Calculated properties

LDA run on SnPb2Br6 [R-3m] finished: K0 = 19 GPa
GGA-PBEsol run on Bi2CuAgBa2 [P-6m2] finished: density of states within about 0.2 eV of the Fermi energy = 0.086 states/eV per atom, G_VRH = 25.76 GPa, VRH-averaged elastic modulus E = 64.04 GPa, elastic constant C11 = 93.75 GPa, elastic constant C12 = 36.19 GPa, elastic constant C13 = 21.99 GPa
DD-RSH-CAM run on InY2RbS4 [P-6m2], -1% biaxial strain in the (11-20) plane finished: calculated electronic band gap = 2.68 eV
r²SCAN run on Ir9Ti2Hf [P-3m1] finished: volume = 14.7 Å³/atom
GGA-PBEsol run on Na2RbOCl [P4/mbm] finished: elastic Debye temperature θD = 288.0 K
r²SCAN run on Ga3AlIn2As6 [P1] (remark: without LO-TO splitting) finished: ω_max(Γ) = 353 cm⁻¹
optB88-vdW run on ZnWNb2 [P4/mmm] finished: density of states within about 0.4 eV of the Fermi energy = 0.572 states/eV per atom
r²SCAN run on MgAu2GeS4 [I-4] finished: harmonic mean of the directional hole effective masses = 0.474 m0, highest zone-center phonon frequency of the computed cell = 367.7 cm⁻¹
GAM run on ordered NaMg0.5Zn0.5As [P-4m2] finished: lowest optical phonon frequency at Γ (imaginary shown as negative) = 43.02 cm⁻¹
GGA-PBEsol run on HgCu2Br2I2 [P1] finished: harmonic mean of the directional hole effective masses = 0.471 m0, G_VRH = 8.49 GPa, VRH-averaged elastic modulus E = 22.22 GPa, isotropic Poisson ratio (VRH) = 0.309, longitudinal wave velocity of the polycrystalline aggregate = 2.272 km/s
N12 run on B1 tantalum carbide, -1.5% uniaxial strain along [111] finished: lowest optical phonon frequency at Γ (imaginary shown as negative) = 598.8 cm⁻¹
HSE06 run on zircon-type scandium arsenate [I41/amd] finished: crystal density = 4.382 g/cc, mean distance to the closest neighbouring atom = 1.764 angstrom, a-axis lattice constant = 6.744 angstrom, c-axis lattice parameter = 6.128 angstrom, ⟨dNN⟩ (As site, 4-fold coordination) = 1.686 angstrom [measured: a = 6.72, c = 6.112 Å (zircon type)]
HSE06 run on AuAgBaS2 [Cmme] finished: calculated electronic band gap = 1.59 eV
HSE06 run on A15 Cr3Ge, -4.5% biaxial strain in the (111) plane, other dimensions held finished: calculated electronic band gap = 0.00 eV [measured: unstrained Cr3Ge (A15, Pm-3n): band gap 0 eV (a metal, no gap)]
N12-SX run on NaAgPbSnCl6 [R3] finished: calculated electronic band gap = 4.23 eV
HSE06 run on MoV2O8 [Cmm2], +1% uniaxial strain along [100] finished: calculated electronic band gap = 2.18 eV
GGA-PBEsol run on PdZrGe [F-43m], on the lattice of TiPdGe (remark: doubtful) finished: total (electronic + ionic) dielectric constant = 20.6
GGA-PBEsol run on KLi2VSe4 [I-42m] finished: K0 = 25 GPa
HSE06 run on BeSiP2 [Pna21] finished: calculated minimum vertical band gap = 2.049 eV
r²SCAN run on MgCaNa2As2 [P-4m2] (remark: doubtful) finished: harmonic mean of the directional hole effective masses = 2.280 m0
vdW-DF2 run on SnSrBa [F-43m] finished: lowest optical phonon frequency at Γ (imaginary shown as negative) = 88.12 cm⁻¹
LDA run on B3P2Sb [P3m1] finished: volume = 13.4 Å³/atom
PET-OMat-S (machine-learned potential) run on ScGaAl2N4 [P3m1], +0.5% uniaxial strain along [0001] finished: energy relative to the unstrained structure = 0.205 meV per atom, applied uniaxial stress (σ > 0 for tension) = 1.163 GPa
GGA-PBEsol run on Ca2SbH [P4/nmm] finished: a-axis lattice constant = 4.537 angstrom, c-axis lattice parameter = 8.556 angstrom, crystal density = 3.827 g/cc, mean distance to the closest neighbouring atom = 2.507 angstrom